| crystal | space group | system | method | remark | result |
|---|---|---|---|---|---|
| Mo4Ir2PtAg | Pmm2 | - | optB88-vdW | - | electronic density of states near the Fermi level (within about 0.2 eV) 0.588 states/eV per atom |
| orthorhombic CrFeIr2 | Pmmm | (001)-plane biaxial strain: +2% | HSE06 | - | electronic density of states near the Fermi level (within about 0.2 eV) 0.440 states/eV per atom; spin polarization near E_F -26.23 % |
| cubic HfNbF6 | Fm-3m | - | MS0 | doubtful: a missing or small moment may come from starting with too little spin, or none | electronic density of states near the Fermi level (within about 0.2 eV) 1.327 states/eV per atom |
| tetragonal TiHfIn | P4/nmm | - | WC | - | electronic density of states near the Fermi level (within about 0.2 eV) 1.017 states/eV per atom |
| trigonal Rh5Ni | P-3m1 | - | rVV10 | - | electronic density of states near the Fermi level (within about 0.2 eV) 1.558 states/eV per atom; spin polarization near E_F -9.51 %; largest on-site spin moment 0.583 Bohr magnetons |
| hexagonal FeCoZn | P63/mmc | at the lattice parameters of FeCoSi | r2SCAN | - | electronic density of states near the Fermi level (within about 0.2 eV) 0.736 states/eV per atom; spin polarization near E_F -52.78 %; largest on-site spin moment 2.753 Bohr magnetons |
| rhombohedral Pb2GeSi | R3m | at the lattice parameters of Sn2GeSi | BEEF-vdW | - | electronic density of states near the Fermi level (within about 0.2 eV) 0.188 states/eV per atom |
| tetragonal Ti3Fe2Pt | P4/mmm | - | r2SCAN | - | electronic density of states near the Fermi level (within about 0.2 eV) 0.589 states/eV per atom; G_H 87.98 GPa; VRH-averaged elastic modulus E 230.9 GPa; elastic constant C11 385.2 GPa; elastic constant C12 83.31 GPa; elastic constant C13 141.7 GPa |
| TaPt2Pd | Pmmn | - | WC | - | electronic density of states near the Fermi level (within about 0.2 eV) 0.430 states/eV per atom |
| cubic Sr2VPtO6 | Fm-3m | - | rSCAN | doubtful | electronic density of states near the Fermi level (within about 0.2 eV) 0.540 states/eV per atom |
| monoclinic Ta4Ru5Ag | C2/m | - | r2SCAN | - | electronic density of states near the Fermi level (within about 0.2 eV) 0.530 states/eV per atom |
| trigonal TiSnTaS6 | P3m1 | +1% strain along the [11-20] axis, no transverse cell relaxation | optB88-vdW | - | electronic density of states near the Fermi level (within about 0.2 eV) 0.317 states/eV per atom; strain energy 1.013 meV/atom; uniaxial tensile stress (negative in compression) 1.407 GPa |